## CeTi14Sn4TcO40 (space group P-1)
r²SCAN results
shear modulus of elasticity: 97 GPa
Young's modulus E: 248 GPa

## Ba3Sr2Sc4NbO13 (space group P4/mmm)
r²SCAN results
shear modulus of elasticity: 67 GPa
Young's modulus E: 171 GPa

## Mn2NbGa (space group Cmcm)
r²SCAN results
shear modulus of elasticity: 67 GPa
Young's modulus E: 164 GPa

## InGaTeO6 (space group P42nm)
r2SCAN+rVV10 results
shear modulus of elasticity: 91 GPa
Young's modulus E: 238 GPa

## Ti12Co14Al33 (space group P4/mmm)
r²SCAN results
shear modulus of elasticity: 110 GPa
Young's modulus E: 264 GPa

## BaIr2O6 (space group P-31m)
r²SCAN results
shear modulus of elasticity: 33 GPa
Young's modulus E: 90 GPa

## Ba6Sn7S20 (space group C2/c)
r2SCAN+rVV10 results
shear modulus of elasticity: 18 GPa
Young's modulus E: 46 GPa

## GdCd11O7NS4 (space group P1)
r²SCAN results
shear modulus of elasticity: 16 GPa
Young's modulus E: 44 GPa

## Hf5CuSn3 (space group P63/mcm)
r²SCAN results
shear modulus of elasticity: 68 GPa
Young's modulus E: 174 GPa

## MgTiN2 (space group R-3m)
r2SCAN+rVV10 results
shear modulus of elasticity: 174 GPa
Young's modulus E: 413 GPa

## Nb6O13 (space group C2/m)
r²SCAN results
shear modulus of elasticity: 55 GPa
Young's modulus E: 150 GPa

## Hg3TeS2 (space group Cc)
r2SCAN+rVV10 results
shear modulus of elasticity: 13 GPa
Young's modulus E: 36 GPa

## dicobalt germanide (space group Pnma)
r²SCAN results
shear modulus of elasticity: 86 GPa
Young's modulus E: 225 GPa

## Na2PtCuAl4Si2 (space group I4/mmm)
r²SCAN results
shear modulus of elasticity: 40.4 GPa
Young's modulus E: 99.4 GPa

## La3SbSe3 (space group R3c)
r²SCAN results
shear modulus of elasticity: 32 GPa
Young's modulus E: 82 GPa

## barium metatantalate (space group Pbam)
r²SCAN results
shear modulus of elasticity: 70 GPa
Young's modulus E: 180 GPa

## Mo5InB5 (space group Cmmm)
r²SCAN results
shear modulus of elasticity: 142 GPa
Young's modulus E: 356 GPa

## alpha-V3S
r²SCAN results
shear modulus of elasticity: 104 GPa
Young's modulus E: 267 GPa

## Tm6AgTe2 (space group P-62m)
r²SCAN results
shear modulus of elasticity: 38 GPa
Young's modulus E: 96 GPa

## Zn4GaAl5Se12 (space group P1)
r2SCAN+rVV10 results
shear modulus of elasticity: 22 GPa
Young's modulus E: 56 GPa

## TiFe5Si2 (space group P4/mmm)
r²SCAN results
shear modulus of elasticity: 147 GPa
Young's modulus E: 369 GPa

## Zr8Rh7Bi8 (space group F-43m)
r²SCAN results
shear modulus of elasticity: 51 GPa
Young's modulus E: 135 GPa

## Lu2SCl4 (space group C2/c)
r²SCAN results
shear modulus of elasticity: 7 GPa
Young's modulus E: 19 GPa

## Ca5TeSe4 (space group R-3m)
r2SCAN+rVV10 results
shear modulus of elasticity: 35 GPa
Young's modulus E: 85 GPa